Computed values

Q: What does PBEsol give for a free-standing 0.63 nm diameter [100] nanowire of Pt (space group Fm-3m) (8 atoms per repeat, 300 K, current along the wire) (remark: not checked against measurements; another spin state competes)?
A: The ballistic conductance is 3.57 G₀, the ballistic conductance per unit area is 0.900 ×10¹⁵ S/m², the Sharvin conductance per unit area relative to the bulk value is 0.412 and the conductivity relative to bulk at the same constant relaxation time is 0.215.

Q: What does PBEsol give for a free-standing 0.59 nm diameter [100] nanowire of Co (space group Fm-3m) (9 atoms per repeat, 300 K, current along the wire) (remark: not checked against measurements; a lower magnetic state may have been missed)?
A: The ballistic conductance is 5.41 G₀, the ballistic conductance per unit area is 1.55 ×10¹⁵ S/m², the Sharvin conductance per unit area relative to the bulk value is 0.892, the conductivity relative to bulk at the same constant relaxation time is 0.961 and the percentage of ballistic conductance carried by majority-spin electrons is 46 %.